Computed values

r2SCAN molecular dynamics run on initially bare Si(100), with buckled dimers (p(2×2)), then modified (added HCl: 6.8 per nm²), recoil ejection of Si2HCl3 from the surface, kick along the outward normal to the group Si2HCl3 as a whole, which has 2 Si-Si bonds to the surface and whose Si lies 3.16 Å below the highest atom, 1.18 nm² cell at 0 K, one trajectory after a recoil of 23.22 eV finished: E_k of Si2HCl3 normal to the surface (t = 9.87 fs) = 22.37 eV, E_k of Si2HCl3 normal to the surface (t = 20.24 fs) = 20.62 eV, E_k of Si2HCl3 normal to the surface (t = 30.69 fs) = 18.83 eV, E_k of Si2HCl3 normal to the surface (t = 41.23 fs) = 17.32 eV, E_k of Si2HCl3 normal to the surface (t = 51.91 fs) = 16.39 eV, E_k of Si2HCl3 normal to the surface (t = 64.59 fs) = 15.81 eV